Computed values

Compound; Symmetry; Case; Method; Remark; Lowest optical phonon at the zone centre (negative if imaginary) [cm⁻¹]
ordered In0.5Al0.5Sb; #10; -; PBEsol; -; 40.13
Ag2 Be1 Pb1 S4; #82; -; PBEsol; -; 35.54
Ga1 Mn2 Ti1; #225; +2.4% (001) biaxial strain; PBEsol; doubtful; 200.9
Mn2RhIn; F-43m; on the lattice of Mn2CoIn; HSE06; -; 114.3